1. gaseous RuF3Cl, name: chlorotrifluororuthenium: binary-encounter-Bethe (BEB) theory on G0W0 levels//ωB97X-D3(BJ) (remark: not checked against measurements; a ground state's spin is unsure) total ionisation cross section σ<sub>ion</sub> for 15 eV electrons 0.536 Å², total ionisation cross section σ<sub>ion</sub> for 20 eV electrons 2.62 Å², total ionisation cross section σ<sub>ion</sub> for 30 eV electrons 6.13 Å², total ionisation cross section σ<sub>ion</sub> for 50 eV electrons 9.58 Å², total ionisation cross section σ<sub>ion</sub> for 70 eV electrons 10.8 Å², total ionisation cross section σ<sub>ion</sub> for 100 eV electrons 11.2 Å²